Calculated properties

Compound	Symmetry	System	Functional	Remark	Result
MoTe2(0 0 1) surface	Cmce	Te termination above Mo, pattern: 1 of 2 that end so	r²SCAN+rVV10	-	work of cleavage 21.6 meV Å⁻²; tensile surface stress τ averaged over in-plane directions 0.1 N/m
hexagonal ZnIn2S4(0001) surface	P-3m1	S termination above In	r²SCAN+rVV10	-	work of cleavage 16.6 meV Å⁻²; tensile surface stress τ averaged over in-plane directions 0.2 N/m
Sb2Se2S(0001) surface	R-3m	Se termination above Sb	r²SCAN+rVV10	-	work of cleavage 20.1 meV Å⁻²; tensile surface stress τ averaged over in-plane directions 0.1 N/m
GeSbTe3(0001) surface	R-3	3 Te termination above Ge	r²SCAN+rVV10	-	work of cleavage 19.3 meV Å⁻²; tensile surface stress τ averaged over in-plane directions 0.1 N/m
SiTeS(1 0 0) surface	P2_1/c	Te termination above S	r²SCAN+rVV10	-	work of cleavage 14.4 meV Å⁻²; tensile surface stress τ averaged over in-plane directions -0.1 N/m
1T-NiTe2(0001) surface	-	Te termination above Ni	r²SCAN+rVV10	-	work of cleavage 40.2 meV Å⁻²; tensile surface stress τ averaged over in-plane directions 0.9 N/m
Bi6SiTe10(0001) surface	R-3m	Te termination above Bi, Te, Bi, Te, Te, Bi, Te and Si	r²SCAN+rVV10	-	work of cleavage 19.6 meV Å⁻²; tensile surface stress τ averaged over in-plane directions 0.2 N/m
Nb7S12(0 0 1) surface	C2/m	3 S termination above 3 Nb	r²SCAN+rVV10	-	work of cleavage 26.4 meV Å⁻²; tensile surface stress τ averaged over in-plane directions -0.1 N/m
Y8C3N(0001) surface	R-3m	4 Y termination above C3N	r²SCAN+rVV10	-	work of cleavage 119.7 meV Å⁻²; tensile surface stress τ averaged over in-plane directions 0.4 N/m
InSbS(1 0 0) surface	C2/m	S termination above Sb	r²SCAN+rVV10	-	work of cleavage 19.8 meV Å⁻²; tensile surface stress τ averaged over in-plane directions 0.0 N/m
C12H6KN4O2S(1 0 -1) surface	P2_1/m	H termination above H, C, half a plane of H, C, H, C, CH and N	r²SCAN+rVV10	-	work of cleavage 16.5 meV Å⁻²; tensile surface stress τ averaged over in-plane directions -0.1 N/m
Te4O9(0001) surface	R-3	3 O termination above 3 Te, 3 O and 3 O	r²SCAN+rVV10	-	work of cleavage 33.2 meV Å⁻²; tensile surface stress τ averaged over in-plane directions 0.1 N/m
TaNi2Te3	P21/m	(10-1) surface, ending in 2 Te over Te	r²SCAN+rVV10	-	work of cleavage 24.0 meV Å⁻²; tensile surface stress τ averaged over in-plane directions 0.2 N/m
C3H3F3NNaO3S(1 0 0) surface	Pnma	HF termination above 2 F	r²SCAN+rVV10	-	work of cleavage 9.5 meV Å⁻²; tensile surface stress τ averaged over in-plane directions 0.0 N/m
hexagonal Ge2Sb2Te5	P-3m1	(0001) surface, ending in Te over Ge	r²SCAN+rVV10	-	work of cleavage 19.0 meV Å⁻²; tensile surface stress τ averaged over in-plane directions 0.4 N/m
C18H20Cu2I2N2O4S2(0 1 -2) surface	P-1	H termination above H, O, C, H, H, HI, CH, H, C2OH and CNS	r²SCAN+rVV10	-	work of cleavage 15.6 meV Å⁻²; ESS − EV (filled surface states) 0.11 eV; tensile surface stress τ averaged over in-plane directions 0.0 N/m
β-TeO2(0 0 1) surface	-	O termination above Te	r²SCAN+rVV10	-	work of cleavage 29.4 meV Å⁻²; tensile surface stress τ averaged over in-plane directions 0.3 N/m
2H-WTe2(0001) surface	P6_3/mmc	Te termination above W	r²SCAN+rVV10	-	work of cleavage 24.7 meV Å⁻²; tensile surface stress τ averaged over in-plane directions 0.0 N/m
TaTe2(0 0 1) surface	C2/m	2 Te termination above Ta	r²SCAN+rVV10	-	work of cleavage 22.1 meV Å⁻²; tensile surface stress τ averaged over in-plane directions 0.1 N/m
LaTe3(0 1 0) surface	Cmcm	2 Te termination above La	r²SCAN+rVV10	-	work of cleavage 22.2 meV Å⁻²; tensile surface stress τ averaged over in-plane directions 0.0 N/m
Bi3Te2S	P-3m1	(0001) surface, ending in S over Bi	r²SCAN+rVV10	-	work of cleavage 18.9 meV Å⁻²; tensile surface stress τ averaged over in-plane directions 0.2 N/m
Tm2(C2O4)3·6H2O	P-1	(1-10) surface, ending in 3 H over OH2 (out of O3H2), H, 2 O, 2 O (out of O3H2) and C	r²SCAN+rVV10	4f levels left out	work of cleavage 42.5 meV Å⁻²; tensile surface stress τ averaged over in-plane directions 0.1 N/m
Ni2PtS6(2 0 -1) surface	C2/m	3 S termination above Ni2Pt	r²SCAN+rVV10	-	work of cleavage 22.4 meV Å⁻²; tensile surface stress τ averaged over in-plane directions 0.1 N/m
Sn2S3	P21/m	(10-1) surface, ending in SnS over S	r²SCAN+rVV10	-	work of cleavage 21.9 meV Å⁻²; tensile surface stress τ averaged over in-plane directions 0.3 N/m